{"compound": "*AlFI₂ → *AlFI + *I on the Al/Rh-terminated RhAl(110) facet", "method": "RPBE//rev-vdW-DF2", "remark": "a bond is so stretched that an adsorbate may be little more than its pieces", "activation energy from the adsorbed reactant [eV]": 0.14}
{"compound": "H₂ adsorbed on the Mo(110) surface precovered with 7.1 × 10^14 F atoms/cm²", "system": "slab cell with a surface area of 1.12 nm²", "method": "rev-vdW-DF2", "remark": "the layer rearranges into a higher form than its reference, and a lower one may exist", "smallest bond length between H of the adsorbate and Mo of the surface [Å]": 1.91, "H–H bond distance in the adsorbate [Å]": 0.86}